Calculations on the band of the O-H stretch of OH bonded to Hf (the lower in wavenumber of 2 such; one mode per cell) at the reacting site after the step O-HfCl2(OH)* + H2O → O-HfCl(OH)2* + HCl (earlier: HfCl4 binds at O-H and loses Cl as HCl, then H2O replaces the grafted group's Cl with OH, releasing HCl) on α-cristobalite SiO2(101) with a single-silanol density of 4.9 nm⁻² (cell area 1.6 nm²) with r2SCAN+rVV10 (remark: not checked against measurements; the product may have lower forms) yield an infrared band strength per cell for out-of-plane polarisation of 21 km/mol.